## Co$_{7}$Pt (P$\bar{6}$m2, No. 187)
PBEsol results
magnetic moment: 1.46 Bohr magnetons per atom

## MnFe$_{5}$CoGe (P2/m, No. 10), under biaxial strain of +3% in the (100) plane, other dimensions fixed
HISS results
remark: doubtful: the cells may be in different spin or electronic states, so their differences needn't come from the stated change
magnetic moment: 2.58 Bohr magnetons per atom